Relaxed structures from a DFT study of C on Al's site in Al4Sb3As (P-43m)

They can include metastable forms and reference structures, such as a clean host or a free molecule. Learned potentials proposed many of the starting structures, and made any amorphous part.

A periodic cell (Al23As6CSb18, charge +1), relaxed in r2SCAN+rVV10 with forces of up to 0.15 eV/Å left:
48
Lattice="-6.0351 -6.0351 6.0351 -6.0351 6.0351 6.0351 -6.0351 0 -12.0703" pbc="T T T"
Al -7.399 -1.367 -10.56
Sb -9.082 -0.076 -8.967
Al -7.419 1.376 -7.521
Al -10.685 -1.539 -7.401
Sb -9.005 2.99 -6.085
As -6.078 -0.054 -5.984
Sb -9.266 -3.261 -5.856
As -11.834 -5.811 -5.799
C -10.604 -4.587 -4.574
Al -10.621 1.451 -4.586
Al -7.56 -1.546 -4.549
Al -4.62 1.451 -4.537
Sb -11.904 -3.259 -3.242
Sb -9.046 0.008 -3.014
Sb -2.98 0.031 -2.95
Sb -12.111 2.993 -2.964
Al -10.591 -1.55 -1.542
Al -10.675 4.657 -1.499
Al -16.592 -1.358 -1.367
Al -4.58 -1.43 -1.427
Al -13.575 1.374 -1.407
Al -7.474 1.471 -1.434
As -12.04 -0.061 -0.076
Sb -9.04 3.111 -0.055
Sb -9.069 -3.048 0.008
As -6.033 0.026 0.025
Al -7.483 -1.452 1.434
Al -13.569 -1.39 1.38
Al -10.603 1.457 1.364
Al -7.472 4.645 1.448
Al -4.6 1.458 1.537
Sb -15.301 0.16 2.792
Sb -6.028 -3.043 2.992
Sb -12.133 -2.949 3.009
Sb -9.046 0.021 2.99
Sb -12.034 3 3.004
Sb -6.031 3.117 3.083
Al -13.581 1.472 4.504
Al -10.635 -1.422 4.571
Al -7.485 1.478 4.576
Al -7.41 -4.54 4.676
Sb -9.097 -3.028 6.04
As -12.093 0.04 5.98
As -6.042 0.017 6.028
Sb -8.983 3.096 6.05
Al -7.415 -1.532 7.413
Al -10.575 1.455 7.44
Sb -8.997 -0.065 8.997

A periodic cell (Al23As6CSb18, charge -1), relaxed in r2SCAN+rVV10 with forces of up to 0.23 eV/Å left:
48
Lattice="-6.0351 -6.0351 6.0351 -6.0351 6.0351 6.0351 -6.0351 0 -12.0703" pbc="T T T"
Sb -9.061 -0.087 -9.018
Al -7.421 1.444 -7.58
Al -10.632 -1.545 -7.397
Sb -9.041 3.009 -6.099
As -6.057 0.019 -6.042
As -11.975 -5.969 -5.94
Sb -9.19 -3.156 -5.808
Al -13.431 -1.542 -4.592
Al -7.51 -1.472 -4.611
Al -10.625 1.456 -4.588
Al -4.622 1.478 -4.591
C -10.529 -4.491 -4.506
Sb -11.831 -3.16 -3.16
Sb -15.057 -0.084 -3.023
Sb -9.054 -0.006 -3.023
Sb -3.045 -0.001 -3.031
Sb -12.136 3.009 -3.006
Al -10.668 4.692 -1.554
Al -10.628 -1.485 -1.477
Al -4.598 -1.462 -1.459
Al -7.494 1.462 -1.463
Al -13.606 1.439 -1.386
Sb -9.09 3.078 -0.089
Sb -9.044 -3.027 -0.005
As -12.074 -0.002 -0.028
As -6.042 -0.001 -0.009
Al -13.619 -1.354 1.412
Al -10.627 1.471 1.404
Al -7.509 4.574 1.43
Al -7.462 -1.474 1.454
Al -4.581 1.412 1.474
Sb -15.243 0.231 2.863
Sb -6.034 -3.076 3.034
Sb -12.137 -2.955 2.991
Sb -9.059 -0.006 2.989
Sb -12.083 3.011 3.006
Sb -6.051 3.008 3.006
Al -13.548 1.42 4.548
Al -7.441 -4.695 4.629
Al -10.617 -1.472 4.587
Al -7.494 1.438 4.575
Al -4.658 4.614 4.618
Sb -9.032 -3.065 6.027
As -12.078 -0.027 6.026
As -6.042 -0.008 6.03
Sb -9.068 3.002 6.028
Al -7.457 4.609 7.413
Al -10.601 1.396 7.485

A periodic cell (Al23As6CSb18, atomic moments summing to 0.4 μB), relaxed in r2SCAN+rVV10 with forces of up to 0.24 eV/Å left:
48
Lattice="-6.0351 -6.0351 6.0351 -6.0351 6.0351 6.0351 -6.0351 0 -12.0703" pbc="T T T"
Al -7.421 -1.389 -10.62
Sb -9.075 -0.078 -8.999
Al -7.431 1.406 -7.548
Al -10.662 -1.544 -7.412
Sb -9.029 2.999 -6.09
As -6.074 -0.032 -6.021
As -11.887 -5.869 -5.856
Sb -9.241 -3.221 -5.851
C -10.585 -4.563 -4.558
Al -13.452 -1.541 -4.623
Al -7.55 -1.522 -4.583
Al -10.629 1.446 -4.594
Al -4.625 1.453 -4.569
Sb -11.883 -3.221 -3.208
Sb -9.059 -0.005 -3.023
Sb -3.01 0.014 -2.991
Sb -12.123 2.996 -2.99
Al -10.618 -1.528 -1.522
Al -7.491 1.458 -1.453
Al -10.669 4.66 -1.528
Al -16.657 -1.384 -1.39
Al -4.59 -1.449 -1.448
Al -13.594 1.403 -1.408
As -12.065 -0.039 -0.06
Sb -9.066 3.084 -0.069
Sb -9.067 -3.043 -0.006
As -6.043 0.007 0.004
Al -7.484 -1.466 1.437
Al -13.591 -1.385 1.398
Al -10.62 1.456 1.38
Al -7.493 4.607 1.437
Al -4.594 1.436 1.501
Sb -15.274 0.178 2.822
Sb -6.038 -3.058 3.004
Sb -12.133 -2.964 2.999
Sb -9.055 0.007 2.987
Sb -12.063 3.003 2.999
Sb -6.042 3.064 3.045
Al -13.574 1.443 4.516
Al -10.631 -1.448 4.572
Al -7.491 1.456 4.571
Al -7.422 -4.611 4.654
Sb -9.07 -3.045 6.029
As -12.09 0.006 5.997
As -6.048 -0.006 6.026
Sb -9.019 3.053 6.036
Al -10.591 1.431 7.457
Sb -9.017 -0.072 9.017

A periodic cell (Al47As12CSb36, charge +1), relaxed in r2SCAN+rVV10:
96
Lattice="6.0351 12.0703 6.0351 6.0351 6.0351 -12.0703 -6.0351 12.0703 -6.0351" pbc="T T T"
Al 1.395 16.69 -13.572
Sb 2.998 15.124 -12.105
As -0.015 18.075 -12.053
Sb 3.008 21.095 -12.067
Al 4.639 10.548 -10.679
Al 1.441 13.503 -10.62
Al -1.471 16.623 -10.601
Al 4.583 16.654 -10.627
Al 1.439 19.527 -10.615
Al 4.585 22.674 -10.629
Sb 6.205 8.828 -9.265
Sb 3.076 12.019 -9.08
Sb 6.046 15.089 -9.06
Sb 6.02 21.096 -9.062
Sb 3.007 24.11 -9.06
Sb -0.043 15.055 -8.992
Sb 2.998 18.075 -9.047
Sb -0.012 21.088 -9.05
Sb 6.023 27.116 -9.046
Al 7.517 10.539 -7.56
Al 4.639 7.413 -7.544
Al 1.47 10.588 -7.508
Al 4.609 13.496 -7.5
Al 1.431 16.639 -7.457
Al 7.498 16.656 -7.482
Al 4.572 19.527 -7.486
Al 1.436 22.664 -7.486
Al 7.461 22.68 -7.501
Al 4.569 25.552 -7.478
Al -1.508 13.449 -7.431
Sb 3.079 9.02 -6.079
As 0.019 12.038 -6.051
As 6.069 12.017 -6.093
Sb 3.023 15.053 -6.05
Sb 9.116 15.141 -6.026
As -0.057 18.052 -6.002
As 6.027 18.084 -6.042
Sb 2.988 21.079 -6.036
Sb 9.026 21.113 -6.048
As 6.027 24.116 -6.032
Sb 3.01 27.134 -6.039
Sb -3.231 14.862 -5.868
As -5.812 12.28 -5.814
Al 1.452 7.467 -4.594
Al 4.614 10.604 -4.605
Al -1.503 10.655 -4.641
C -4.574 13.515 -4.576
Al 1.455 13.493 -4.598
Al 7.524 13.504 -4.628
Al -1.524 16.572 -4.556
Al 4.585 16.628 -4.6
Al 7.471 19.531 -4.599
Al 4.577 22.649 -4.604
Al 10.7 16.719 -4.533
Al 1.41 19.54 -4.547
Sb -3.225 12.216 -3.224
Sb 2.992 5.983 -2.961
Sb -0.034 9.091 -3.041
Sb 3.023 12.04 -3.04
Sb 6.037 15.044 -3.049
Sb 0.005 15.061 -3.028
Sb 3.011 18.075 -3.03
Sb 9.026 18.081 -3.017
Sb 6.031 21.1 -3.026
Sb 0.008 21.174 -2.955
Sb 3.02 24.118 -3.044
Al -1.467 7.486 -1.469
Al 1.444 10.618 -1.454
Al -1.512 13.524 -1.514
Al 4.585 13.492 -1.466
Al 1.443 16.639 -1.45
Al 7.467 16.614 -1.457
Al 4.591 19.517 -1.466
Al 1.392 4.514 -1.397
Al 4.572 7.46 -1.428
Al -1.436 19.558 -1.435
Al 1.503 22.753 -1.373
As -0.011 6.039 -0.011
Sb 3.011 9.053 0.009
As 6.028 12.049 -0.009
As -0.036 12.066 -0.038
Sb 3.011 15.061 -0.016
As -0.003 18.084 -0.004
As 6.039 18.081 -0.008
Sb 3.023 21.081 -0.012
Al 1.445 7.477 1.444
Al 1.452 13.5 1.45
Al 7.472 13.495 1.435
Al 4.571 16.645 1.426
Al 1.441 19.53 1.442
Al 4.589 10.62 1.461
Sb 3.022 6.043 3.018
Sb 6.024 15.078 2.991
Sb 3.01 18.085 3.009
Sb 3.063 12.077 3.061
Al 4.652 13.556 4.652

A periodic cell (Al47As12CSb36, charge -1), relaxed in r2SCAN+rVV10:
96
Lattice="6.0351 12.0703 6.0351 6.0351 6.0351 -12.0703 -6.0351 12.0703 -6.0351" pbc="T T T"
Al 1.432 16.751 -13.614
As 0.005 12.067 -12.068
Sb 2.979 15.139 -12.124
As -0.007 18.1 -12.068
Sb 3.023 21.131 -12.073
Al 4.678 10.538 -10.632
Al 1.452 13.525 -10.62
Al -1.46 16.652 -10.613
Al 4.572 16.659 -10.644
Al 1.45 19.555 -10.633
Al 4.59 22.693 -10.616
Sb 6.269 8.925 -9.189
Sb 3.063 12.022 -9.089
Sb 6.016 15.082 -9.071
Sb 3.006 18.097 -9.054
Sb 6.013 27.176 -9.078
Sb -0.055 15.055 -9.012
Sb 6.041 21.119 -9.048
Sb 3.013 24.142 -9.05
Al 4.679 7.477 -7.577
Al 1.458 10.617 -7.494
Al 7.471 10.597 -7.507
Al 4.581 13.502 -7.494
Al 1.431 16.643 -7.489
Al 7.476 16.645 -7.501
Al 4.584 19.546 -7.484
Al 1.443 22.688 -7.482
Al 7.499 22.68 -7.47
Al 4.596 25.594 -7.488
Al -1.541 13.513 -7.392
Sb 3.06 9.02 -6.09
As 0.003 6.032 -6.029
As -5.959 12.136 -5.958
As 0.002 12.066 -6.042
As 6.027 12.056 -6.043
Sb 3.016 15.08 -6.042
Sb 9.036 15.078 -6.041
As -0.008 18.092 -6.043
As 6.039 18.098 -6.039
Sb 3.019 21.123 -6.033
Sb 9.078 21.095 -6.047
Sb -3.152 14.959 -5.799
Al 10.653 16.684 -4.675
Al 1.451 7.491 -4.584
Al 4.58 10.608 -4.604
Al -1.542 10.713 -4.604
Al 1.438 13.521 -4.586
Al 7.472 13.509 -4.596
Al -1.47 16.632 -4.599
Al 4.588 16.653 -4.592
Al 1.439 19.544 -4.597
Al 7.497 19.547 -4.588
Al 4.581 22.702 -4.576
C -4.495 13.616 -4.495
Sb -3.152 12.305 -3.156
Sb -0.053 9.103 -3.055
Sb 2.981 5.988 -2.973
Sb 6.029 9.045 -3.021
Sb 3.015 12.063 -3.029
Sb -0.002 15.096 -3.011
Sb 6.038 15.088 -3.016
Sb -3.016 18.097 -3.017
Sb 3.021 18.107 -3.02
Sb 9.077 18.085 -3.042
Sb -0.006 21.114 -3.033
Sb 6.035 21.117 -3.023
Sb 2.993 24.12 -2.993
Al -1.461 7.499 -1.46
Al 4.577 7.467 -1.454
Al 1.428 10.623 -1.462
Al -1.48 13.513 -1.479
Al 4.586 13.511 -1.451
Al 7.495 16.667 -1.454
Al -1.456 19.555 -1.455
Al 1.44 4.502 -1.356
Al 1.453 16.659 -1.443
Al 4.583 19.559 -1.438
Al 1.361 22.72 -1.416
As -0.008 6.043 -0.009
Sb 3 9.045 -0.017
As -0.016 12.073 -0.016
As 6.031 12.063 0.005
Sb 3.022 15.084 0.006
Sb 9.048 15.081 -0.001
As -0.001 18.108 0
Sb 2.992 21.139 -0.021
Al 1.448 7.473 1.449
Al 4.569 10.61 1.442
Al 1.441 13.508 1.441
Al 1.446 19.565 1.447
Al 7.482 13.512 1.462
Al 4.601 16.644 1.464
Sb 3.01 12.066 3.01
Sb 6.024 15.06 3.044
Sb 3.012 18.101 3.011
Al 4.623 13.431 4.624

A periodic cell (Al47As12CSb36, atomic moments summing to 0.4 μB), relaxed in r2SCAN+rVV10 with forces of up to 0.10 eV/Å left:
96
Lattice="6.0351 12.0703 6.0351 6.0351 6.0351 -12.0703 -6.0351 12.0703 -6.0351" pbc="T T T"
Al 1.419 16.712 -13.589
Sb 2.991 15.126 -12.109
As -0.01 18.082 -12.062
Sb 3.013 21.111 -12.072
Al 4.654 10.544 -10.651
Al 1.446 13.512 -10.618
Al -1.465 16.636 -10.606
Al 4.581 16.656 -10.635
Al 1.443 19.539 -10.625
Al 4.585 22.682 -10.625
Sb 6.224 8.869 -9.231
Sb 3.068 12.023 -9.081
Sb 6.035 15.086 -9.066
Sb 3.002 18.086 -9.052
Sb -0.01 21.101 -9.055
Sb 6.03 21.108 -9.058
Sb 3.009 24.125 -9.057
Sb 6.021 27.145 -9.062
Sb -0.046 15.056 -9.003
Al 4.656 7.445 -7.555
Al 1.465 10.601 -7.5
Al 7.494 10.559 -7.545
Al 4.597 13.501 -7.497
Al 1.429 16.645 -7.472
Al 7.489 16.651 -7.49
Al 4.578 19.536 -7.486
Al 1.44 22.673 -7.486
Al 7.48 22.68 -7.487
Al 4.582 25.572 -7.485
Al -1.52 13.48 -7.416
Sb 3.068 9.021 -6.081
As 6.055 12.035 -6.076
As 0.009 12.048 -6.046
Sb 3.017 15.067 -6.048
Sb 9.088 15.119 -6.035
As -0.039 18.07 -6.017
As 6.032 18.09 -6.04
Sb 3.001 21.096 -6.034
Sb 9.05 21.105 -6.045
As 6.033 24.126 -6.033
Sb 3.011 27.142 -6.038
As -5.869 12.238 -5.87
Sb -3.196 14.903 -5.846
Al 1.453 7.476 -4.588
Al 4.601 10.61 -4.607
Al -1.519 10.678 -4.617
Al 1.446 13.504 -4.594
Al 7.505 13.51 -4.618
Al -1.509 16.594 -4.579
Al 4.586 16.638 -4.596
Al 10.69 16.715 -4.6
Al 1.418 19.545 -4.566
Al 7.483 19.537 -4.592
Al 4.578 22.673 -4.592
C -4.546 13.547 -4.547
Sb -3.189 12.247 -3.19
Sb 2.99 5.987 -2.967
Sb -0.039 9.092 -3.045
Sb 3.019 12.051 -3.035
Sb -0.001 15.076 -3.024
Sb 6.037 15.061 -3.036
Sb 3.015 18.09 -3.027
Sb 9.052 18.084 -3.027
Sb 6.032 21.108 -3.024
Sb 0.002 21.154 -2.983
Sb 3.008 24.12 -3.02
Al -1.461 7.491 -1.462
Al 1.436 10.621 -1.456
Al -1.502 13.517 -1.503
Al 4.584 13.501 -1.458
Al 1.446 16.647 -1.451
Al 7.479 16.638 -1.458
Al 4.586 19.537 -1.453
Al 1.419 4.509 -1.381
Al 4.575 7.466 -1.439
Al -1.444 19.555 -1.445
Al 1.436 22.751 -1.382
As -0.009 6.037 -0.009
Sb 3.006 9.051 -0.002
As -0.027 12.072 -0.028
As 6.031 12.055 -0.005
Sb 3.013 15.072 -0.006
As -0.001 18.092 -0.002
As 6.038 18.091 -0.002
Sb 3.008 21.111 -0.015
Al 1.446 7.474 1.444
Al 1.449 13.502 1.448
Al 7.477 13.502 1.446
Al 4.583 16.645 1.444
Al 1.444 19.546 1.444
Al 4.581 10.616 1.453
Sb 3.019 6.036 3.018
Sb 3.043 12.072 3.042
Sb 6.025 15.07 3.014
Sb 3.012 18.094 3.011
Al 4.644 13.502 4.643

A periodic cell (Al23As6CSb18, charge +1), relaxed in HSE06:
48
Lattice="-6.0351 -6.0351 6.0351 -6.0351 6.0351 6.0351 -6.0351 0 -12.0703" pbc="T T T"
Al -7.41 -1.377 -10.551
Sb -9.079 -0.065 -8.973
Al -7.427 1.379 -7.522
Al -10.677 -1.537 -7.414
Sb -9.009 2.991 -6.08
As -6.074 -0.053 -5.991
Sb -9.267 -3.261 -5.854
As -11.838 -5.816 -5.801
C -10.604 -4.588 -4.573
Al -10.618 1.446 -4.584
Al -7.559 -1.542 -4.543
Al -4.615 1.456 -4.539
Sb -11.898 -3.259 -3.24
Sb -15.036 -0.058 -3.067
Sb -9.046 0.007 -3.013
Sb -2.983 0.033 -2.957
Sb -12.104 2.994 -2.968
Al -10.586 -1.545 -1.539
Al -10.668 4.646 -1.499
Al -16.589 -1.37 -1.378
Al -4.574 -1.43 -1.432
Al -13.576 1.38 -1.416
Al -7.478 1.473 -1.439
As -12.046 -0.056 -0.072
Sb -9.069 -3.044 0.006
As -6.035 0.024 0.023
Sb -9.041 3.101 -0.049
Al -7.489 -1.452 1.44
Al -13.569 -1.399 1.385
Al -10.602 1.459 1.376
Al -4.594 1.461 1.53
Al -7.478 4.638 1.452
Sb -15.299 0.164 2.793
Sb -12.127 -2.953 3.011
Sb -6.029 -3.039 2.995
Sb -9.046 0.023 2.993
Sb -12.036 3.006 3.005
Sb -6.031 3.107 3.076
Al -13.579 1.481 4.505
Al -10.631 -1.424 4.568
Al -7.488 1.48 4.574
Al -7.419 -4.535 4.666
Sb -9.09 -3.024 6.041
As -12.094 0.037 5.983
As -6.041 0.009 6.027
Sb -8.987 3.09 6.049
Al -7.423 -1.53 7.423
Al -10.577 1.459 7.448

A periodic cell (Al23As6CSb18, net moment 1 μB), relaxed in HSE06:
48
Lattice="-6.0351 -6.0351 6.0351 -6.0351 6.0351 6.0351 -6.0351 0 -12.0703" pbc="T T T"
Al -7.423 -1.392 -10.614
Sb -9.075 -0.079 -8.998
Al -7.435 1.408 -7.552
Al -10.66 -1.547 -7.418
Sb -9.031 3 -6.092
As -6.074 -0.033 -6.023
As -11.887 -5.87 -5.856
Sb -9.242 -3.22 -5.853
C -10.581 -4.56 -4.555
Al -13.454 -1.544 -4.617
Al -7.555 -1.524 -4.58
Al -10.626 1.448 -4.59
Al -4.624 1.456 -4.565
Sb -11.881 -3.222 -3.206
Sb -9.057 -0.003 -3.021
Sb -3.012 0.015 -2.993
Sb -12.12 2.995 -2.987
Al -10.612 -1.532 -1.525
Al -4.585 -1.45 -1.451
Al -7.491 1.461 -1.456
Al -10.663 4.656 -1.53
Al -16.656 -1.388 -1.396
Al -13.598 1.405 -1.412
As -12.065 -0.039 -0.062
Sb -9.066 3.081 -0.069
Sb -9.067 -3.046 -0.006
As -6.043 0.007 0.006
Al -7.49 -1.469 1.44
Al -13.596 -1.386 1.401
Al -10.62 1.459 1.384
Al -7.499 4.603 1.439
Al -4.59 1.439 1.505
Sb -15.273 0.179 2.824
Sb -6.04 -3.058 3.002
Sb -12.133 -2.962 2.999
Sb -9.057 0.009 2.984
Sb -12.062 3.006 2.999
Sb -6.044 3.063 3.043
Al -13.575 1.446 4.513
Al -10.627 -1.449 4.569
Al -7.495 1.458 4.568
Al -7.426 -4.609 4.651
Sb -9.069 -3.044 6.031
As -12.09 0.006 6
As -6.048 -0.007 6.026
Sb -9.018 3.054 6.038
Al -10.587 1.433 7.462
Sb -9.017 -0.073 9.017

A periodic cell (Al23As6CSb18, charge -1), relaxed in HSE06 with forces of up to 0.24 eV/Å left:
48
Lattice="-6.0351 -6.0351 6.0351 -6.0351 6.0351 6.0351 -6.0351 0 -12.0703" pbc="T T T"
Sb -9.057 -0.089 -9.019
Al -7.42 1.449 -7.583
Al -10.626 -1.55 -7.396
Sb -9.041 3.013 -6.102
As -11.981 -5.978 -5.952
As -6.056 0.014 -6.049
Sb -9.187 -3.153 -5.794
Al -13.435 -1.547 -4.589
Al -7.508 -1.473 -4.607
Al -10.623 1.464 -4.589
Al -4.623 1.478 -4.593
C -10.526 -4.484 -4.497
Sb -11.823 -3.153 -3.157
Sb -15.057 -0.082 -3.02
Sb -9.056 -0.007 -3.027
Sb -3.047 0.002 -3.033
Sb -12.143 3.012 -3.009
Al -10.662 4.689 -1.564
Al -10.624 -1.484 -1.474
Al -4.593 -1.468 -1.462
Al -7.498 1.463 -1.464
Al -13.61 1.445 -1.383
Sb -9.09 3.081 -0.089
Sb -9.046 -3.026 -0.004
As -12.077 -0.002 -0.025
As -6.041 -0.003 -0.012
Al -13.623 -1.357 1.417
Al -10.624 1.473 1.405
Al -7.512 4.572 1.434
Al -7.465 -1.476 1.456
Al -4.576 1.412 1.472
Sb -15.235 0.242 2.864
Sb -6.035 -3.074 3.037
Sb -12.138 -2.958 2.991
Sb -9.06 -0.005 2.994
Sb -12.084 3.007 3.005
Sb -6.047 3.004 3.002
Al -13.55 1.426 4.55
Al -7.445 -4.695 4.625
Al -10.618 -1.475 4.586
Al -7.493 1.442 4.577
Al -4.659 4.607 4.61
Sb -9.033 -3.065 6.023
As -12.081 -0.027 6.027
As -6.04 -0.01 6.033
Sb -9.071 2.996 6.031
Al -7.462 4.605 7.407
Al -10.603 1.397 7.489

A periodic cell (Al23As6CSb18, charge +1), relaxed in DD-RSH-CAM:
48
Lattice="-6.0351 -6.0351 6.0351 -6.0351 6.0351 6.0351 -6.0351 0 -12.0703" pbc="T T T"
Al -7.4 -1.369 -10.555
Sb -9.082 -0.077 -8.967
Al -7.422 1.378 -7.525
Al -10.684 -1.542 -7.405
Sb -9.007 2.991 -6.087
As -6.078 -0.055 -5.986
Sb -9.267 -3.261 -5.858
As -11.834 -5.811 -5.799
C -10.601 -4.585 -4.572
Al -10.618 1.452 -4.583
Al -7.563 -1.547 -4.547
Al -4.62 1.454 -4.535
Sb -11.902 -3.26 -3.24
Sb -9.045 0.01 -3.012
Sb -2.981 0.032 -2.953
Sb -12.109 2.992 -2.962
Al -10.586 -1.553 -1.544
Al -10.671 4.654 -1.501
Al -16.591 -1.36 -1.372
Al -4.577 -1.431 -1.43
Al -13.578 1.376 -1.411
Al -7.474 1.473 -1.436
As -12.04 -0.062 -0.078
Sb -9.04 3.107 -0.055
Sb -9.07 -3.051 0.008
As -6.033 0.025 0.027
Al -7.488 -1.454 1.436
Al -13.573 -1.391 1.382
Al -10.603 1.459 1.367
Al -4.597 1.459 1.54
Al -7.477 4.642 1.45
Sb -15.3 0.161 2.794
Sb -6.03 -3.044 2.99
Sb -12.133 -2.946 3.009
Sb -9.048 0.023 2.988
Sb -12.034 3.003 3.004
Sb -6.033 3.117 3.081
Al -13.581 1.474 4.501
Al -10.632 -1.423 4.569
Al -7.488 1.48 4.573
Al -7.413 -4.538 4.674
Sb -9.095 -3.027 6.042
As -12.093 0.04 5.982
As -6.042 0.017 6.028
Sb -8.981 3.096 6.052
Al -7.416 -1.534 7.418
Al -10.572 1.457 7.444
Sb -8.997 -0.065 8.997

A periodic cell (Al23As6CSb18, net moment 1 μB), relaxed in DD-RSH-CAM:
48
Lattice="-6.0351 -6.0351 6.0351 -6.0351 6.0351 6.0351 -6.0351 0 -12.0703" pbc="T T T"
Al -7.422 -1.391 -10.615
Sb -9.075 -0.079 -8.999
Al -7.434 1.408 -7.552
Al -10.661 -1.546 -7.417
Sb -9.031 3 -6.092
As -6.074 -0.033 -6.023
As -11.887 -5.87 -5.856
Sb -9.242 -3.22 -5.853
C -10.582 -4.561 -4.556
Al -13.453 -1.543 -4.618
Al -7.554 -1.523 -4.581
Al -10.626 1.448 -4.591
Al -4.625 1.456 -4.566
Sb -11.881 -3.222 -3.206
Sb -9.057 -0.003 -3.021
Sb -3.012 0.015 -2.993
Sb -12.121 2.995 -2.987
Al -10.613 -1.531 -1.524
Al -4.586 -1.45 -1.45
Al -7.491 1.461 -1.456
Al -10.664 4.657 -1.529
Al -16.657 -1.387 -1.395
Al -13.597 1.404 -1.412
As -12.065 -0.039 -0.062
Sb -9.066 3.081 -0.069
Sb -9.067 -3.046 -0.006
As -6.043 0.007 0.006
Al -7.489 -1.468 1.439
Al -13.595 -1.386 1.4
Al -10.62 1.458 1.383
Al -7.498 4.604 1.439
Al -4.591 1.438 1.505
Sb -15.273 0.179 2.824
Sb -6.04 -3.058 3.002
Sb -12.133 -2.962 2.999
Sb -9.057 0.009 2.984
Sb -12.062 3.006 2.999
Sb -6.044 3.063 3.043
Al -13.574 1.446 4.514
Al -10.628 -1.449 4.57
Al -7.494 1.458 4.568
Al -7.426 -4.61 4.652
Sb -9.069 -3.044 6.031
As -12.09 0.006 6
As -6.048 -0.007 6.026
Sb -9.018 3.054 6.038
Al -10.588 1.433 7.461
Sb -9.017 -0.073 9.017

A periodic cell (Al23As6CSb18, charge -1), relaxed in DD-RSH-CAM with forces of up to 0.13 eV/Å left:
48
Lattice="-6.0351 -6.0351 6.0351 -6.0351 6.0351 6.0351 -6.0351 0 -12.0703" pbc="T T T"
Sb -9.061 -0.088 -9.018
Al -7.424 1.446 -7.583
Al -10.631 -1.548 -7.402
Sb -9.042 3.01 -6.101
As -6.057 0.018 -6.044
As -11.975 -5.97 -5.94
Sb -9.192 -3.156 -5.811
Al -13.432 -1.544 -4.588
Al -7.513 -1.473 -4.609
Al -10.621 1.457 -4.586
Al -4.622 1.481 -4.588
C -10.526 -4.489 -4.503
Sb -11.828 -3.16 -3.158
Sb -6.047 -3.022 -3.03
Sb -15.057 -0.085 -3.023
Sb -9.053 -0.004 -3.02
Sb -3.047 0 -3.033
Sb -12.134 3.009 -3.003
Al -10.663 4.689 -1.556
Al -10.624 -1.488 -1.478
Al -4.594 -1.463 -1.461
Al -7.494 1.465 -1.465
Al -13.609 1.44 -1.39
Sb -9.09 3.075 -0.089
Sb -9.044 -3.03 -0.005
As -12.074 -0.003 -0.03
As -6.043 -0.001 -0.007
Al -13.622 -1.355 1.414
Al -10.627 1.474 1.406
Al -7.514 4.572 1.431
Al -7.466 -1.477 1.456
Al -4.578 1.414 1.477
Sb -15.241 0.233 2.866
Sb -6.036 -3.076 3.032
Sb -12.137 -2.952 2.991
Sb -9.06 -0.004 2.987
Sb -6.053 3.007 3.003
Al -13.548 1.422 4.545
Al -7.444 -4.693 4.627
Al -10.614 -1.473 4.585
Al -7.497 1.44 4.572
Al -4.658 4.611 4.613
Sb -9.031 -3.064 6.029
As -12.078 -0.027 6.028
As -6.042 -0.008 6.029
Sb -9.066 3.002 6.03
Al -7.458 4.606 7.418
Al -10.598 1.398 7.488
